Simulation summary

PBEsol (partly with r2SCAN force constants) + T-matrix and Boltzmann transport gives Pb_Si in β-SiC (zero net charge) (remark: the same calculation in r2SCAN missed its lab check; from a small supercell, whose images affect the defect strongly) a defect concentration for a 10% reduction in lattice thermal conductivity at 300 K of 1.7e+18 cm^-3 and a defect concentration for a 50% reduction in lattice thermal conductivity at 300 K of 3.9e+19 cm^-3.

HSE06 (partly with r2SCAN force constants) + T-matrix and Boltzmann transport predicts that O_N in β-Si3N4 (space group P63/m, hexagonal) (N 2c site on the threefold axis, +1 charge state, free-carrier scattering neglected, directionally averaged) (remark: the same calculation in r2SCAN missed its lab check on dopants that give free carriers; the defect's scattering is probably a little low; this method makes the pure crystal's conductivity far too high; a defect's relative effect may be much too large) has a defect concentration for a 10% reduction in lattice thermal conductivity at 300 K of 1.2e+20 cm^-3.